Within DFT-LDA, a neutral sulfur-on-lead antisite defect (SPb) (site 2 of 3) in monoclinic Mg$_{2}$Pb$_{5}$S$_{7}$ (C2/m, no. 12) (42-atom cell, chemical potentials of the pure elements) (remark: doubtful: it includes the strain energy of another functional's geometry) is found to have a formation energy of 2.5 eV.

A neutral sulfur-site vacancy (VS) (site 2 of 2) in monoclinic ordered CdS$_{0.4}$Se$_{0.6}$ (Cm, no. 8) (30-atom cell, chemical potentials of the pure elements) was studied in MACE-MPA-0 (machine-learned potential), where its formation energy equals 2.6 eV.

Within rev-vdW-DF2, a neutral Pt vacancy in Zr2PtPdAl2 (P-6m2) (36-atom cell, from the pure elements) (remark: doubtful: it includes the strain energy of another functional's geometry) is found to have a formation energy of 3.2 eV.

Within PET-OMat-S (machine-learned potential), a neutral Al vacancy (site 3 of 4) in ScGaAl4N6 (P3m1) (36-atom cell, from the pure elements) is found to have a formation energy of 8.9 eV.

A neutral Cs-on-K antisite in Cs3KCl4 (Cmmm) (32-atom cell, from the pure elements) was studied in TM (remark: doubtful: it includes the strain energy of another functional's geometry), where its formation energy equals -0.2 eV.

A neutral Ni-on-Ge antisite in SrNi2Ge (P63/mmc) (32-atom cell, from the pure elements) was studied in GGA-PBEsol, where its formation energy equals 1.6 eV.

A neutral arsenic-on-calcium antisite defect (AsCa) (10-fold site) in triclinic Ca$_{2}$Zn$_{2}$As$_{3}$ (P$\bar{1}$, no. 2) (28-atom cell, chemical potentials of the pure elements) was studied in GGA-PBEsol, where its formation energy equals 3.9 eV.

The neutral sulfur self-interstitial ($\mathrm{S_{i}}$) in trigonal Hf$_{2}$ZrS$_{4}$Se$_{2}$ (P3m1, no. 156) (36-atom cell, chemical potentials of the pure elements) was studied in r²SCAN+D3(BJ), where its formation energy equals 1.2 eV.

Neutral oxygen at an interstitial site ($\mathrm{O_{i}}$) in cubic MnCr$_{2}$Se$_{4}$ (Fd$\bar{3}$m, no. 227) (28-atom cell, chemical potentials of the pure elements) was studied in r²SCAN, where its formation energy equals -0.4 eV.

Within PET-OMat-S (machine-learned potential), the neutral silver self-interstitial ($\mathrm{Ag_{i}}$) in orthorhombic Ag$_{4}$Zn$_{2}$Al (Cmmm, no. 65) (28-atom cell, chemical potentials of the pure elements) (remark: doubtful: the cells may differ in a second way, such as a distortion that only some of them made, so their differences needn't come from the stated change) is found to have a formation energy of -0.3 eV.

A neutral Zr vacancy (13-fold site) in Zr4Zn2In5 (P2/m) (33-atom cell, from the pure elements) was studied in DFT-LDA (remark: doubtful: it includes the strain energy of another functional's geometry), where its formation energy equals 2.3 eV.

Within HSE, a neutral tantalum-site vacancy (VTa) (14-fold site) in tetragonal Ta$_{3}$W$_{4}$ (I4/mmm, no. 139) (35-site supercell, μ_Ta at the Ta-rich limit) (remark: doubtful: it includes the strain energy of another functional's geometry) is found to have a formation energy of 4.8 eV.

Within DFT-LDA, a neutral Te vacancy (site 5 of 7) in Ge2Sb4STe7 (Cm) (42-atom cell, from the pure elements) (remark: doubtful: it includes the strain energy of another functional's geometry) is found to have a formation energy of 2.0 eV.

A neutral P-on-Be antisite in SrBe2P2 (I4/mmm) (25-atom cell, from the pure elements) was studied in WC (remark: doubtful: it includes the strain energy of another functional's geometry), where its formation energy equals 3.2 eV.

Within PET-MAD-S 1.6 (machine-learned potential), a neutral Ag-on-Ca antisite in CaLa4Ag5 (P4/mmm) (40-atom cell, from the pure elements) is found to have a formation energy of 1.0 eV.

A neutral copper-site vacancy (VCu) (next to 1 Au, 1 Cu, 1 Pd and 5 Sn) in monoclinic PdAu$_{3}$Cu$_{3}$Sn$_{5}$ (Cm, no. 8) (36-atom cell, chemical potentials of the pure elements) was studied in GGA-PBEsol, where its formation energy equals 0.4 eV.